{"compound": "orthorhombic perovskite strontium zirconate", "space_group": "Pnma", "system": "+1.5% uniaxial strain along [010], other dimensions held", "method": "PBEsol", "average nearest-neighbor distance [Å]": 2.183, "minimum distance from Zr to its nearest neighbors [Å]": 2.094, "maximum first-shell Zr–neighbour separation r_max [Å]": 2.116}
{"compound": "CoNi2Cu", "space_group": "Cmmm", "method": "r2SCAN+rVV10", "remark": "doubtful: it includes the strain energy of another functional's geometry", "E_f [eV per atom]": 0.1}
{"compound": "rhombohedral Ta3V3GaGe", "space_group": "R3", "method": "r²SCAN", "remark": "doubtful: it includes the strain energy of another functional's geometry", "E_f [eV per atom]": -0.2}
{"compound": "tetragonal PtFeF4", "space_group": "I4/mcm", "method": "r²SCAN", "total magnetic moment per atom [μ_B/atom]": 0.0}
{"compound": "monoclinic GeC3O8", "space_group": "C2", "system": "+2% uniaxial strain along [100]", "method": "PBEsol", "harmonic mean of the directional hole effective masses [m_e]": 2.008, "E_strain [meV atom⁻¹]": 1.213, "uniaxial stress (tension positive) [GPa]": 2.560}
{"compound": "cubic MnLi2Sn", "space_group": "Fm-3m", "method": "LAK", "remark": "doubtful: it includes the strain energy of another functional's geometry", "E_f [eV per atom]": -0.2}
{"compound": "rhombohedral Ga5AlP3Sb3", "space_group": "R3", "system": "on the lattice of Ga5AlAs3Sb3", "method": "PBEsol", "average nearest-neighbor distance [Å]": 2.482, "average distance from the P site to its 4 nearest neighbors [Å]": 2.482}
{"compound": "trigonal TaNbCN", "space_group": "P3m1", "system": "+1.2% biaxial strain in the (0001) plane", "method": "PW91", "N(E) within ~0.2 eV of E_F [states/eV per atom]": 0.651}
{"compound": "trigonal ordered W0.5Mo0.5S0.5Te1.5", "space_group": "P3m1", "system": "-2.4% biaxial strain in the (0001) plane", "method": "rev-vdW-DF2", "remark": "doubtful", "harmonic mean of the directional hole effective masses [m_e]": 0.601}
{"compound": "SnMgS2", "space_group": "P-6m2", "method": "rev-vdW-DF2", "mass per unit volume [g/cm^3]": 2.938, "average nearest-neighbor distance [Å]": 2.509, "lattice parameter along the a axis [Å]": 4.026, "c lattice constant [Å]": 16.68, "average distance from the Mg site to its 3 nearest neighbors [Å]": 2.341}
{"compound": "trigonal Zr2CN", "space_group": "P3m1", "method": "PBEsol", "N(E) within ~0.4 eV of E_F [states/eV per atom]": 0.252}
{"compound": "tetragonal PbSnSSe", "space_group": "P4/mmm", "system": "+2% uniaxial strain along [110]", "method": "LDA", "lattice parameter along the a axis [Å]": 4.195, "c lattice constant [Å]": 5.883, "mass per unit volume [g/cm^3]": 7.010, "average nearest-neighbor distance [Å]": 2.934, "minimum distance from Pb to its nearest neighbors [Å]": 2.934, "maximum first-shell Pb–neighbour separation r_max [Å]": 2.998}